Simulation summary

Calculations on orthorhombic C6H11NO2 in Pna2_1 (under 8 GPa pressure) with MACE-MPA-0+D3(BJ) (machine-learned potential) yield a V/N of 6.8 A^3/atom.
Calculations on orthorhombic Ga4PAsSb2 in Amm2 with sX-LDA yield an optical absorption threshold at 10 per micron of 1.751 eV, a 589 nm reflectivity of 38.76 %, a n(589 nm) of 4.108, an extinction coefficient κ (λ = 589 nm) of 0.861, a n(193 nm) of 1.129 and an extinction coefficient κ (λ = 193 nm) of 2.540.
Calculations on HgZnSeTe in R3m with LDA (remark: without LO-TO splitting) yield a highest Γ-point phonon frequency of 218 cm-1.
Calculations on monoclinic Mg6Te5Se in C2/m (-3.6% uniaxial strain parallel to [010]) with r2SCAN yield a m_e* of 0.24 m₀.
With SevenNet-0 (machine-learned potential), we obtain for hexagonal Bi2AuZr6 in P-62m a V/N of 23.4 A^3/atom.
Calculations on In3Ga3N2As4 in P3m1 with PBEsol yield a minimum optical phonon frequency ω_min at the Γ point (imaginary modes negative) of 31.00 cm-1.
With r2SCAN, we obtain for MnAuZn6 in P4/mmm (no spin) (remark: doubtful: it includes the strain energy of another functional's geometry) a ΔE vs. FM start of 1477 meV per Mn atom.
With PET-OMat-S (machine-learned potential), we obtain for tetragonal SnNiAu2 in P4/nmm a heat of formation of -0.07 eV/atom.